* cubic Cu (Fm-3m), interstitial B paired with W substituting for Cu, 108-site supercell, 4.12 Å apart, sharing 1 host neighbour, B beside 6 Cu: r2SCAN meta-GGA nearest B–Cu separation 1.91 Å